{"formula": "CH3NH(ads) on Mo(321)", "xc": "optB88-vdW//rev-vdW-DF2", "remark": "the same calculation in rev-vdW-DF2 missed its lab check", "E_f [CH4(g)/NH3(g)/H2(g) reference] [eV]": -0.86}
{"formula": "one added water molecule (whole or as two hydroxyls) in amorphous In-Zn oxide (In:Zn = 1:1)", "case": "at a site beside a void where it rests at charge 0 as two hydroxyls, with O bonded to Zn at 1.98 Å, Zn at 2.08 Å, In at 2.32 Å, and O bonded to Zn at 2.03 Å, Zn at 2.03 Å, In at 2.24 Å, Fermi level at the conduction band minimum, against water vapour", "xc": "DD-PBE0", "remark": "a learned potential made the glass; not checked against measurements, and a related check on crystals missed; without dispersion; one site in one model; includes a lasting rearrangement of the glass", "charged-state formation energy (q = 0) [eV]": -1.51}
{"formula": "F on O's site in amorphous In-Ga-Zn oxide (In:Ga:Zn = 2:1:1)", "case": "at an O site originally bonded to Zn at 1.91 Å, Zn at 1.95 Å, In at 2.18 Å, In at 2.28 Å, Fermi level at the conduction band minimum, against ½F2 and ½O2", "xc": "DD-PBE0", "remark": "a learned potential made the glass; not checked against measurements; one site in one model", "charged-state formation energy (q = +1) [eV]": -0.57}
{"formula": "interstitial H in amorphous In-Ga oxide (In:Ga = 2:1)", "case": "mean over 7 sites with 1 In + 2 Ga around the hydroxyl's O, Fermi level at the conduction band minimum, against ½H2", "xc": "DFT-HSE06", "remark": "a learned potential made the glass; not checked against measurements", "charged-state formation energy (q = +1) [eV]": -0.81}
{"formula": "N_O in amorphous In-Ga-Zn-O (In:Ga:Zn = 4:2:3)", "case": "where the host O had bonds of 1.85 Å to Ga and 2.09 and 2.14 Å to In, Fermi level at the bottom of the conduction band, with respect to 1/2 N2 and 1/2 O2", "xc": "HSE06 (relaxed in HSE06)", "remark": "a learned potential made the glass; not checked against measurements, and a related check on crystals missed; one site in one model", "charged-state formation energy (q = +1) [eV]": 5.78, "charged-state formation energy (q = 0) [eV]": 4.61}
{"formula": "cyclo[CCHCHCHCH] adsorbed on N/Ti-terminated TiN(100)", "xc": "rev-vdW-DF2", "remark": "this method missed its lab check", "reaction energy of formation from gaseous CH4 and gaseous H2 [eV]": 6.19}
{"formula": "oxygen interstitial defect in a-In-Ga-O, In/Ga = 1/5", "case": "at a site where it rests at charge 0 as a peroxide ion, with O bonded to Ga at 1.88 Å, In at 2.13 Å, and O bonded to Ga at 1.86 Å, Fermi level at the conduction band minimum, against ½O2", "xc": "DFT-HSE06", "remark": "a learned potential made the glass; not checked against measurements, and a related check on crystals missed; one site in one model", "charged-state formation energy (q = 0) [eV]": 1.02}
{"formula": "CH3CH(CH3)NCHCHNC(CH3)CH3 adsorbed on Al/Co-terminated CoAl(110)", "xc": "r2SCAN+rVV10//rev-vdW-DF2", "remark": "the same calculation in rev-vdW-DF2 missed its lab check; the slab's lower magnetic state isn't used", "E_f [CH4(g)/NH3(g)/H2(g) reference] [eV]": 6.44}
{"formula": "Si vacancy near the pseudomorphic Si0.75Ge0.25/Si(001) interface", "case": "3.4 Å into the Si from interface 1, at a site bonded to 4 Si, Fermi level at the VBM of Si0.75Ge0.25, against Si", "xc": "DFT-HSE06", "remark": "one site in one model; not checked against measurements", "ΔH_f (q = +2) [eV]": 4.50, "ΔH_f (q = +1) [eV]": 4.34, "ΔH_f (q = -1) [eV]": 4.70, "ΔH_f (q = -2) [eV]": 5.31}
{"formula": "WO(C2H5)Cl3(ads) on W(110)", "xc": "r2SCAN+rVV10//rev-vdW-DF2", "remark": "the same calculation in rev-vdW-DF2 missed its lab check; some starts fell apart, so it may be short-lived", "formation energy relative to W(s), CH4(g), HCl(g), H2O(g) and H2(g) [eV]": -4.30}
{"formula": "O interstitial in low-density amorphous InGaZnO4 (5.53 g/cm³)", "case": "site that forms a peroxide in charge state 0, with one O bonded to Ga at 1.99 Å and Zn at 2.10 and 2.43 Å and the other to Zn at 1.98 and 2.01 Å, E_F at the CBM, referenced to ½O2", "xc": "DFT-r2SCAN", "remark": "a learned potential made the glass; not checked against measurements, and a related check on crystals missed; one site in one model", "charged-state formation energy (q = 0) [eV]": 0.17, "charged-state formation energy (q = -2) [eV]": -1.45}
{"formula": "F_O in amorphous In-Ga-Zn-O (In:Ga:Zn = 2:3:1)", "case": "O site, original bond lengths Ga–O 1.91 Å, Zn–O 1.95 and 1.98 Å, In–O 2.20 Å, E_F at the CBM, referenced to ½F2 and ½O2", "xc": "HSE06 (relaxed in HSE06)", "remark": "a learned potential made the glass; not checked against measurements; one site in one model; a lower form of another sort isn't counted", "charged-state formation energy (q = +1) [eV]": 0.25}
{"formula": "surface-bound AlH(MeNC(Me)NMe) on Rh(111)", "case": "Me-amd: N,N'-dimethylacetamidinate", "xc": "optB88-vdW//rev-vdW-DF2", "remark": "the same calculation in rev-vdW-DF2 missed its lab check", "formation energy (reference phases: Al(s), CH4(g), NH3(g), H2(g)) [eV]": 0.60}
{"formula": "RuCl(ads) on Ru(0001)", "xc": "optB88-vdW//rev-vdW-DF2", "remark": "the same calculation in rev-vdW-DF2 missed its lab check", "formation energy E_f with respect to solid ruthenium and gaseous HCl and H2 [eV]": -0.40}
{"formula": "a Si vacancy near the interface of SiO2 on Si(001) under 1.5% biaxial tension", "case": "7.6 Å into the Si from interface 1, at a site bonded to 4 Si, Fermi level at the VBM of Si, against Si", "xc": "DFT-r2SCAN", "remark": "one site in one model; the defect moves or rebonds away from this site; not checked against measurements", "ΔH_f (q = -2) [eV]": 5.04}
{"formula": "V_O filled by one H in amorphous Ga-Zn-O, Ga:Zn = 1:2", "case": "mean over sites, Fermi level at the conduction band minimum, against ½O2 and ½H2", "xc": "DFT-r2SCAN", "remark": "a learned potential made the glass; not checked against measurements; some of its traps are shallow in r2SCAN, and may ionise in a larger cell", "charged-state formation energy (q = -1) [eV]": 4.62}
{"formula": "CH3CH* on Si-terminated CoSi2(111)", "xc": "optB88-vdW//rev-vdW-DF2", "remark": "the same calculation in rev-vdW-DF2 missed its lab check", "reaction energy of formation from gaseous CH4 and gaseous H2 [eV]": 1.38}
{"formula": "Ti(CH3)F3* on Al-terminated Al3Ti(110)", "xc": "RPBE//rev-vdW-DF2", "remark": "the same calculation in rev-vdW-DF2 missed its lab check", "formation energy (reference phases: Ti(s), CH4(g), HF(g), H2(g)) [eV]": -4.60}
{"formula": "CHNH2* on Si-terminated NbSi2(10-12)", "xc": "rev-vdW-DF2", "remark": "this method missed its lab check; the surface itself rearranges", "E_f [CH4(g)/NH3(g)/H2(g) reference] [eV]": 0.79}
{"formula": "N_O in amorphous In-Ga-Zn-O (In:Ga:Zn = 1:1:2)", "case": "mean over sites, Fermi level at the conduction band minimum, against ½N2 and ½O2", "xc": "DFT-HSE06", "remark": "a learned potential made the glass; not checked against measurements, and a related check on crystals missed", "charged-state formation energy (q = +1) [eV]": 5.72, "charged-state formation energy (q = -1) [eV]": 3.63}
{"formula": "SiH3SiHSiH3* on Si-terminated t-MoSi2(112)", "xc": "rev-vdW-DF2", "remark": "this method missed its lab check", "reaction energy of formation from gaseous SiH4 and gaseous H2 [eV]": -1.08}
{"formula": "F_O in amorphous In-Ga-Zn-O (In:Ga:Zn = 4:1:1)", "case": "n-type limit (E_F at the CBM), ½F2 and ½O2 reservoirs, O site with pre-defect bonds to In of 2.13, 2.18, 2.26 and 2.32 Å", "xc": "HSE06 (relaxed in HSE06)", "remark": "a learned potential made the glass; not checked against measurements; one site in one model; may include the glass's own relaxation", "charged-state formation energy (q = +1) [eV]": -1.05}
{"formula": "atomic Mo adsorbed on Si-terminated Mo3Si(110)", "xc": "rev-vdW-DF2", "remark": "this method missed its lab check", "E_form relative to bulk Mo [eV]": 1.19}
{"formula": "near-interfacial C atom occupying one Si site in a stack of SiO2 on the polar planes of 4H-SiC", "case": "3.8 Å into the 4H-SiC from interface 2, the C face, (000-1), of 4H-SiC against SiO2, at a site bonded to 4 C, Fermi level at the VBM of 4H-SiC, against graphite and Si", "xc": "DFT-r2SCAN", "remark": "one site in one model; not checked against measurements", "ΔH_f (q = 0) [eV]": 3.97}